First-principles data

| compound | space group | method | E_f [eV per atom] |
|---|---|---|---|
| tetragonal Mn₄Co₃Ni | P4/mmm | DFT-r2SCAN | -0.2 |
| KPdS6Br | P312 | SevenNet-0 (machine-learned potential) | 0.2 |
| rhombohedral LaPtSi₂ | R-3m | DFT-r2SCAN | -1.0 |
| AuInPd2 | P4mm | DFT-r2SCAN | -0.3 |